First-principles data

DFT-r2SCAN predicts that ordered Ir-for-W substitution (1 per 16 W sites) in W (tungsten) [Im3̄m, #229] (W₁₅Ir (Pm-3m), neutral cell) (remark: good to about 1 Å³) has a solute-induced change in volume ΔV per atom of iridium, referenced to the pure matrix of -1.4 Å³.